Calculated properties

RbKS(1 1 0) [No. 62], slab thickness = 10.6 Å; PET-MAD-S 1.6 (machine-learned potential); γ_surf 0.35 J m-2
SrMg2Rh2 [No. 139], Al(Mg), 1 out of 10; r²SCAN; lattice constant a 4.328 Å; c lattice constant 11.08 Å; average bond length at the dopant site (4 nearest neighbors) 2.488 Å; atomic volume change ΔΩ/Ω0 -1.143 %
CdI2-type CoBr2, 2D sheet, layer number N = 1; vdW-DF-cx+U+SOC; net spin moment 1.00 μ_B/atom
Y2Sc2O [No. 123]; r²SCAN; density of states N(E) averaged over approximately EF ± 0.4 eV 1.054 states/eV per atom